{"formula": "Hf₂NiSi₂", "sg": "C2/m, monoclinic", "xc": "SOGGA11", "energy of formation [eV per atom]": -0.80}